{"compound": "monoclinic ScTaO4 (scandium orthotantalate)", "space_group": "C2/m", "method": "HSE", "V/N [A^3/atom]": 14}